Calculated properties

With G0W0 from r2SCAN, we obtain for Li2GeO3 (Cmc21) an offset of the lowest direct bandgap above the fundamental bandgap in one-shot GW before excitonic corrections of 0.03 eV.

Calculations on interstitial He in Cu23Ag17 (P1) with r²SCAN yield a binding energy Eb of one inserted He atom of -2.53 eV, a ΔV on adding one He atom of 12.3 Å³ and a change in total magnetic moment of the cell on adding one He atom of 0.00 Bohr magnetons.